Calculated properties

Crystal; Space group; System; Functional; Density of states N(E) averaged over approximately EF ± 0.2 eV [states/eV per atom]; Average electron speed at the Fermi level [10⁵ m/s]
IrV; P2_1/m; on the lattice of NbIr; HSE06; 0.658; 4.147